{"compound": "rutile titania", "system": "Bi substituting for Ti (Bi(Ti)), 1 out of 8", "method": "DFT (PBEsol)", "lattice constant a [Å]": 4.662, "lattice constant c [Å]": 3.018, "mean distance from the doped site to its 6 nearest neighbours [Å]": 2.179, "change in volume per atom [%]": 5.627}